Computed values

LDA run on monoclinic InGa₃As₂N₂ [Pm, No. 6] (remark: doubtful: it includes the strain energy of another functional's geometry) finished: enthalpy of formation = -0.23 eV atom⁻¹
HSE06 run on YTiN2 [R-3m] finished: enthalpy of formation = -1.72 eV atom⁻¹
rSCAN run on tetragonal LuY₃Ag₂ [P4/mmm, No. 123] finished: enthalpy of formation = -0.20 eV atom⁻¹
vdW-DF3-opt2 run on tetragonal ScZrRuAu [P4mm, No. 99] finished: enthalpy of formation = -0.67 eV atom⁻¹